## α-quartz silicon dioxide (P3_221), Ir_Si center, ground-state configuration in each charge state
DFT-HSE06 results
remark: the supercell may bias an open shell's anisotropy; not checked against measurements
shift of the defect formation energy on -1.5% hydrostatic volume change, q = -1, Fermi level pinned at the valence band maximum: 36 meV
shift of the defect formation energy on +1.5% hydrostatic volume change, q = -1, Fermi level pinned at the valence band maximum: -32 meV
formation enthalpy change of the defect in charge state -1 with -2% equibiaxial strain in the (001) plane, Fermi energy at the valence-band edge: -19 meV
formation enthalpy change of the defect in charge state -1 with +2% equibiaxial strain in the (001) plane, Fermi energy at the valence-band edge: 39 meV
change in defect formation energy at -1% strain under uniaxial stress along [100] for charge state -1, most favorable orientation, Fermi level at the VBM: -40 meV
change in defect formation energy at +1% strain under uniaxial stress along [100] for charge state -1, most favorable orientation, Fermi level at the VBM: -70 meV

## gas-phase dissociative ionization e⁻ + 1-C4F8 → CF3CF2CFCF⁺ (rearranged) + F + 2 e⁻, parent molecule: octafluoro-1-butene
r²SCAN-D4//ωB97X-D3(BJ) results
thermodynamic threshold energy at 0 K: 12.67 eV

## a-InGaZnO4 (cooling rate 3 K/ps), Ga atom (bonded to 4 O; 1.87 Å from the defect) at an O vacancy (charge +2; the missing O was bonded to 2 Ga and 1 Zn; nearest metals Ga at 1.9 Å, Ga at 2.0 Å, Zn at 2.7 Å, Zn at 2.8 Å and Zn at 3.2 Å)
DFT-r2SCAN results
remark: not checked against measurements; a learned potential made the glass; without the cell's charged background, about 0.2 eV higher per unit of positive charge; with the core hole its sign may differ
Ga 1s BE shift (initial state only) vs. mean Ga BE of the defect-free film: 0.35 eV
initial-state ΔBE(Ga 1s) vs. the same atom without the defect: 0.42 eV

## substrate-free HfO2 film 8 cation layers thick, cut parallel to the (100) plane of the tetragonal P42/nmc crystal, 3.6 × 3.6 × 5.2 Å cell setting, bare surfaces, lateral lattice parameters relaxed, areas from the unrelaxed slab
r²SCAN+rVV10 results
remark: not checked against measurements; the film left that phase as it relaxed, and what it became depends on the search; the k-mesh can miss a band edge
mean ionization potential (IP) of the top and bottom surfaces: 6.86 eV
mean electron affinity of the two faces: 2.17 eV
calculated E_g (counting any surface states): 4.70 eV

## TiN (Fm-3m), (221) surface, unreconstructed, vicinal to N-ended (111), lowest-energy edge termination in PBEsol at midway chemical potentials, whose least coordinated atom is N with 3 neighbours, with 0.67 fewer N atoms per period than the crystal and its terraces would have
DFT-PBEsol results
remark: not checked against measurements
workfunction: 4.88 eV
experiment: TiN (Fm-3m): work function = 3.74 eV (approximate value)

## the gas-phase dissociative ionization e⁻ + InMe3(NHMe2) → InMe3 + HNMe2⁺ + 2 e⁻
B2GP-PLYP-D3(BJ)//ωB97X-D3(BJ) results
remark: not checked against measurements
thermodynamic threshold energy at 0 K: 9.01 eV

## two-atom system of uncharged Ni and Ta in free space, lowest state found, E(AB) − E(A) − E(B)
scalar-relativistic PBE0 results
remark: not checked against measurements
interaction potential at an internuclear distance of 0.8 Å: 390.9 eV
interaction potential at an internuclear distance of 0.9 Å: 224.5 eV

## M-phase (P21/c) ZrO2 (111) film with 5 layers of metal ions and vacuum on both sides, 3 H2O adsorbed on each surface per 49 Å² cell
one-shot HSE06 on r²SCAN+rVV10 orbitals and geometries results
remark: this method missed its lab check; sensitive to the arrangement of H; the k-mesh can miss a band edge
mean bulk-based ionization potential (IP) of the top and bottom surfaces: 7.47 eV